Computed values

r²SCAN gives ordered Sn0.125Ge0.5Si0.375 (I-42m, no. 121) (temperature: 300) a lattice thermal conductivity in its best direction at 300 K by the Boltzmann equation in r2SCAN of 40.86 W/(m K), a mean lattice thermal conductivity with one isotope of each element at 300 K by the Boltzmann equation in r2SCAN of 46.42 W/(m K), a share of the heat-carrying phonons' scattering that is by four-phonon collisions at 300 K by the Boltzmann equation in r2SCAN of 8.0 %, a free path beyond which half of the heat is carried at 300 K by the Boltzmann equation in r2SCAN of 485.5 nm, a lattice thermal conductivity along a at 300 K by the Boltzmann equation in r2SCAN of 40.86 W/(m K) and a lattice thermal conductivity along b at 300 K by the Boltzmann equation in r2SCAN of 40.86 W/(m K). phonons at Γ and the response to a field (r²SCAN) predicts that antiperovskite K3OI (temperature: 900, bands: hse06, carriers: holes, doping: 19) has a static permittivity, as AMSET was given it of 8.1 and a polar phonon's effective energy of 29 meV. r²SCAN predicts that LiInGa2 (P4/mmm, no. 123) has a bulk modulus of 49 GPa. r²SCAN gives Sc2SbBr2 (P-3m1, no. 164) a shear modulus of 12 GPa and a Young's modulus of 31 GPa.